Calculated properties

InGaZnO4 (amorphous), Zn atom (bonded to 4 O; 2.62 Å from the defect) at an O vacancy holding one H (charge +1; as H on metal; the missing O was bonded to 1 Ga and 3 Zn; nearest metals Zn at 1.8 Å, Zn at 1.9 Å, Zn at 2.6 Å, Ga at 3.0 Å and In at 3.4 Å); LAK on r²SCAN geometries (remark: such values missed their lab check; a learned potential made the glass); ⁶⁷Zn quadrupolar coupling constant C_Q -23.0 MHz